{"formula": "gaseous MgH(NiPr2)", "case": "name: (diisopropylamido)hydridomagnesium", "xc": "ωB97X-D3(BJ)", "Hirshfeld charge on the Mg atom [e]": 0.51, "Hirshfeld charge on the lone H on the central Mg [e]": -0.26, "Hirshfeld charge on the diisopropylamido ligand [e]": -0.25}